Simulation summary

Task: estimate the DFT (LDA) result for the In$_{\mathrm{Ge}}$ defect in Cu$_{2}$YMg$_{2}$Ge$_{2}$ (R$\bar{3}$m, no. 166) (1-in-8 replacement).
Answer: density of electronic states g(E) within roughly 0.4 eV on either side of the Fermi level 0.245 states/eV per atom